* Cu (111), bare, tetrakis(tert-butoxo)hafnium adsorbed on a full inhibitor layer of 3-hexyne (bound by hexyne → C6H9* + ½ H2; 2.7 per nm²), 1.48 nm² cell: transition-state theory on optB88-vdW//r2SCAN+rVV10 (remark: not checked against measurements; the inhibitors move aside, over an unknown barrier; with estimated vibrations) Arrhenius activation energy of molecular desorption (250 °C) 1.27 eV, log10 of the rate constant of molecular desorption in s⁻¹ (150 °C) 5.7, log10 of the rate constant of molecular desorption in s⁻¹ (250 °C) 8.6, log10 of the rate constant of molecular desorption in s⁻¹ (350 °C) 10.6
* a-SiO2 with an OH site density of 4.1 sites/nm², MoOCl4 adsorbed, 1.45 nm² cell: transition-state theory on optB88-vdW//r2SCAN+rVV10 (remark: not checked against measurements; one patch of a glass that a learned potential made; the slab has a lower form) Arrhenius activation energy of molecular desorption (250 °C) 0.85 eV, log10 of the rate constant of molecular desorption in s⁻¹ (150 °C) 7.3, log10 of the rate constant of molecular desorption in s⁻¹ (250 °C) 9.3, log10 of the rate constant of molecular desorption in s⁻¹ (350 °C) 10.6, log10 of the rate constant of molecular desorption in s⁻¹ (450 °C) 11.5
* Mo (110), bare, tricarbonyl(cycloheptatriene)molybdenum adsorbed on a full inhibitor layer of bis(dimethylamino)dimethylsilane (bound by SiMe2(NMe2)2 → SiC6H17N2* + ½ H2; 2.0 per nm²), less one molecule per cell,, 1.54 nm² cell: transition-state theory on optB88-vdW//r2SCAN+rVV10 (remark: not checked against measurements; the adsorbed molecule has taken so much charge that it has all but reacted; with estimated vibrations) Arrhenius activation energy of molecular desorption (250 °C) 5.25 eV, log10 of the rate constant of molecular desorption in s⁻¹ (150 °C) -41.2, log10 of the rate constant of molecular desorption in s⁻¹ (250 °C) -29.2, log10 of the rate constant of molecular desorption in s⁻¹ (350 °C) -21.1
* bare W(110), bis(tert-butylimido)bis(dimethylamido)molybdenum adsorbed on a full inhibitor layer of acetylacetone (enol) (bound by Hacac → C5H7O2* + ½ H2; 2.7 per nm²), 1.48 nm² cell: transition-state theory on r2SCAN+rVV10 (remark: not checked against measurements; with estimated vibrations) Arrhenius activation energy of molecular desorption (250 °C) 0.78 eV, log10 of the prefactor of molecular desorption in s⁻¹ (250 °C) 19.7, log10 of the rate constant of molecular desorption in s⁻¹ (150 °C) 10.4, log10 of the rate constant of molecular desorption in s⁻¹ (250 °C) 12.2
* Pt (111), bare, HfCl4 adsorbed on a full inhibitor layer of trimethoxy(propyl)silane (bound by Si(nPr)(OMe)3 → SiC6H15O3* + ½ H2; 1.8 per nm²), less one molecule per cell,, 1.67 nm² cell: transition-state theory on optB88-vdW//r2SCAN+rVV10 (remark: not checked against measurements; with estimated vibrations) Arrhenius activation energy of molecular desorption (250 °C) 2.20 eV, log10 of the rate constant of molecular desorption in s⁻¹ (150 °C) -9.1, log10 of the rate constant of molecular desorption in s⁻¹ (250 °C) -4.0, log10 of the rate constant of molecular desorption in s⁻¹ (350 °C) -0.6
* Ru (0001), bare, (1-ethyl-1,4-cyclohexadiene)(ethylbenzene)ruthenium adsorbed on a full inhibitor layer of butylphosphonic acid (bound by BuPO3H2 → PC4H10O3* + ½ H2; 5.7 per nm²), 1.57 nm² cell: transition-state theory on r2SCAN+rVV10 (remark: not checked against measurements; crowded by its periodic images; the reference layer relaxed to a lower form; with estimated vibrations) Arrhenius activation energy of molecular desorption (250 °C) 0.63 eV, log10 of the prefactor of molecular desorption in s⁻¹ (250 °C) 19.1, log10 of the rate constant of molecular desorption in s⁻¹ (150 °C) 11.5, log10 of the rate constant of molecular desorption in s⁻¹ (250 °C) 13.0
* a-HfO2 with an OH site density of 6.7 sites/nm², dichlorobis(cyclopentadienyl)hafnium adsorbed on a full inhibitor layer of acetic acid (bound by AcOH + OH* → C2H3O2* + H2O; 6.7 per nm²), less one molecule per cell,, 1.19 nm² cell: transition-state theory on optB88-vdW//r2SCAN+rVV10 (remark: not checked against measurements; a better pose may have been missed; one patch of a glass that a learned potential made; with estimated vibrations) Arrhenius activation energy of molecular desorption (250 °C) 0.85 eV, log10 of the rate constant of molecular desorption in s⁻¹ (150 °C) 7.5, log10 of the rate constant of molecular desorption in s⁻¹ (250 °C) 9.4, log10 of the rate constant of molecular desorption in s⁻¹ (350 °C) 10.7
* a-Si3N4 surface bearing 4.3 NH2 groups and 4.3 NH groups per nm², bis(ethylbenzene)molybdenum adsorbed on a full inhibitor layer of acetylacetone (enol) (bound by Hacac + NH2* → C5H7O2* + NH3; 3.4 per nm²), 1.16 nm² cell: transition-state theory on HSE06-D3(BJ)//r2SCAN+rVV10 (remark: not checked against measurements; one patch of a glass that a learned potential made; the slab has a lower form; with estimated vibrations) Arrhenius activation energy of molecular desorption (250 °C) 0.72 eV, log10 of the rate constant of molecular desorption in s⁻¹ (150 °C) 9.8, log10 of the rate constant of molecular desorption in s⁻¹ (250 °C) 11.5, log10 of the rate constant of molecular desorption in s⁻¹ (350 °C) 12.6
* Co(0001), with a full layer of H in fcc hollows, HfCl4 adsorbed, 0.84 nm² cell: transition-state theory on optB88-vdW//r2SCAN+rVV10 (remark: not checked against measurements; another reaction may be faster) Arrhenius activation energy of molecular desorption (250 °C) 0.44 eV, log10 of the rate constant of molecular desorption in s⁻¹ (150 °C) 10.8, log10 of the rate constant of molecular desorption in s⁻¹ (250 °C) 11.8, log10 of the rate constant of molecular desorption in s⁻¹ (350 °C) 12.5, log10 of the rate constant of molecular desorption in s⁻¹ (450 °C) 12.9
* bare TiN(100) surface, bis(cyclopentadienyl)ruthenium adsorbed on a full inhibitor layer of 3-hexyne (bound by hexyne → C6H9* + ½ H2; 2.8 per nm²), 1.78 nm² cell: transition-state theory on rev-vdW-DF2//r2SCAN+rVV10 (remark: not checked against measurements; its electronic state is in doubt; with estimated vibrations) Arrhenius activation energy of molecular desorption (250 °C) 0.44 eV, log10 of the rate constant of molecular desorption in s⁻¹ (150 °C) 11.0, log10 of the rate constant of molecular desorption in s⁻¹ (250 °C) 12.1, log10 of the rate constant of molecular desorption in s⁻¹ (350 °C) 12.7
* amorphous Al2O3 with 7.2 OH per nm², MoCl5 adsorbed on a full inhibitor layer of pyrrole (bound by pyrrole + OH* → C4H4N* + H2O; 2.7 per nm²), less one molecule per cell,, 1.11 nm² cell: transition-state theory on HSE06-D3(BJ)//r2SCAN+rVV10 (remark: not checked against measurements; its electronic state is in doubt; one patch of a glass that a learned potential made; the slab has a lower form; with estimated vibrations) Arrhenius activation energy of molecular desorption (400 °C) 1.79 eV, log10 of the rate constant of molecular desorption in s⁻¹ (250 °C) 0.4, log10 of the rate constant of molecular desorption in s⁻¹ (400 °C) 4.3, log10 of the rate constant of molecular desorption in s⁻¹ (550 °C) 6.7
* hydroxylated (-111) surface of monoclinic ZrO2, with 4.5 bridging OH groups per nm², tetrakis(dimethylamido)hafnium adsorbed on a full inhibitor layer of trimethoxy(propyl)silane (bound by Si(nPr)(OMe)3 + H* → SiC5H13O2* + CH4O; 2.3 per nm²), less one molecule per cell,, 1.33 nm² cell: transition-state theory on rev-vdW-DF2//r2SCAN+rVV10 (remark: not checked against measurements; with estimated vibrations) Arrhenius activation energy of molecular desorption (250 °C) 1.54 eV, log10 of the rate constant of molecular desorption in s⁻¹ (150 °C) 6.8, log10 of the rate constant of molecular desorption in s⁻¹ (250 °C) 10.3, log10 of the rate constant of molecular desorption in s⁻¹ (350 °C) 12.7
* a-TiO2 with an OH site density of 4.1 sites/nm², H2O adsorbed on a full inhibitor layer of ethanol (bound by EtOH + OH* → C2H5O* + H2O; 4.1 per nm²), 1.46 nm² cell: transition-state theory on rev-vdW-DF2//r2SCAN+rVV10 (remark: r2SCAN+rVV10 missed its lab check on layers' densities and losses; one patch of a glass that a learned potential made) Arrhenius activation energy of molecular desorption (250 °C) 0.61 eV, log10 of the rate constant of molecular desorption in s⁻¹ (150 °C) 9.4, log10 of the rate constant of molecular desorption in s⁻¹ (250 °C) 10.8, log10 of the rate constant of molecular desorption in s⁻¹ (350 °C) 11.7, log10 of the rate constant of molecular desorption in s⁻¹ (450 °C) 12.4
* a-Ta2O5 with an OH site density of 4.7 sites/nm², HfCl4 adsorbed on a full inhibitor layer of trimethoxy(propyl)silane (bound by Si(nPr)(OMe)3 + H* → SiC5H13O2* + CH4O; 1.6 per nm²), less one molecule per cell,, 1.27 nm² cell: transition-state theory on r2SCAN+rVV10 (remark: not checked against measurements; one patch of a glass that a learned potential made; the slab has a lower form; with estimated vibrations) Arrhenius activation energy of molecular desorption (250 °C) 1.83 eV, log10 of the prefactor of molecular desorption in s⁻¹ (250 °C) 18.7, log10 of the rate constant of molecular desorption in s⁻¹ (150 °C) -3.1, log10 of the rate constant of molecular desorption in s⁻¹ (250 °C) 1.1, log10 of the rate constant of molecular desorption in s⁻¹ (350 °C) 3.9